Computed values

According to TASK on r2SCAN geometries, hexagonal SiC (4H, P6₃mc) with 1.3×10²¹ V atoms/cm³ occupying 2.78% of the C positions (periodic array of neutral dopants, site beside 4 Si (hexagonal), at the undoped r2SCAN lattice, site symmetry m, no spin-orbit coupling) (remark: not checked against measurements; another form is close in energy, and other methods may prefer it) has a mean energy of the minority-spin V d level in the conduction band (above the valence band edge) of 4.01 eV, a bottom of the minority-spin V d level in the conduction band (above the valence band edge) of 3.24 eV, a top of the minority-spin V d level in the conduction band (above the valence band edge) of 5.09 eV, a filling of the minority-spin V d level in the conduction band of 0.0 % and a share on V of the minority-spin V d level in the conduction band of 41 %.